Simulation summary

| crystal | space group | case | method | remark | result |
|---|---|---|---|---|---|
| scandium indium aluminum nitride (Sc3In3AlN7) | R3m, #160 | - | r2SCAN meta-GGA | - | volume 11.5 Å3/atom |
| ordered Ga0.5Al0.5S | P-6m2, #187 | - | DD-RSH-CAM | - | calculated E_g^dir 3.753 eV |
| AgAlSiSe4 | I-4 | - | MACE-MPA-0 (machine-learned potential) | - | second-order elastic constant C44 19.46 GPa; isotropic Poisson ratio (VRH) 0.308; longitudinal wave speed c_L in a polycrystal 3.428 km s⁻¹; shear sound speed (polycrystalline) 1.805 km s⁻¹; Θ_D (elastic) 202.0 K |
| B4N3P | Cm | - | GGA-PBEsol | - | volume 7.2 Å3/atom |
| ZrSnPtS4Se2 | Cm, #8 | - | rVV10 | doubtful: the gap is so narrow that the bands may be inverted | CBM effective mass 0.64 m0 |
| CuGeF6 | P-1, #2 | -1% (001) biaxial strain | GGA-PBEsol | - | largest on-site spin moment 0.749 μB; ΔE vs. the undeformed cell 0.304 meV atom⁻¹; avg. in-plane stress (+ = tension) -0.415 GPa |
| FeIr4 | R-3m | - | r2SCAN meta-GGA | - | net magnetic moment μ 0.62 μB/atom |
| MgCN2 | P63/mmc | at 1.5 GPa | DD-RSH-CAM | - | calculated bandgap energy 6.44 eV |
| Ni5SbTe2 | I4/mmm | - | r2SCAN+rVV10 | - | lowest zone-centre optic mode frequency (negative when imaginary) 69.28 cm^-1 |
| Pb4CoCuAg2N2 | I4/mmm, #139 | - | r2SCAN+rVV10 | - | volume 19.7 Å3/atom |
| Ba2HfSe4 | I4/mmm | - | WC | - | CBM effective mass 0.19 m0 |
| K2Cd2F4BrCl | I4mm, #107 | - | GGA-PBEsol | doubtful | hole eff. mass (directional harmonic avg.) 2.268 m0 |
| Sn2Ge3SiN8 | R3m | +0.75% uniaxial strain along [0001] | r2SCAN meta-GGA | - | cell length a 5.938 Å; lattice constant c 14.85 Å; crystallographic density D_x 6.543 g/cm^3; nearest-neighbor distance averaged over all atoms 1.937 Å; smallest first-neighbour distance of tin 2.012 Å; longest Sn–X distance (X = first-shell neighbor) 2.143 Å |
| SrGaB2O6 | R-3, #148 | - | DFT-LDA | - | volume 11.0 Å3/atom |
| SiSn | I213 | - | BLYP | - | volume 28.0 Å3/atom |
| RbBrCl2 | R-3m, #166 | - | PET-MAD-S 1.6 (machine-learned potential) | - | lowest zone-centre optic mode frequency (negative when imaginary) 58.37 cm^-1 |